NNiTi3 in No. 63
functional: r²SCAN
total magnetic moment per atom: 0.00 μB/atom

Co4Ge2Hf in No. 136
functional: r²SCAN
total magnetic moment per atom: 0.90 μB/atom